First-principles data

HSE06 gives N on O's site next to interstitial Cu in α-quartz SiO2 (space group P3221) (charge +2, spin 1, about C1 symmetry, nucleus: N with 2 Si at 1.76 to 1.77 Å and 1 Cu at 1.85 Å, part of the defect and with the most spin) a local p-channel spin population (PAW-sphere projection) of 0.616 electrons.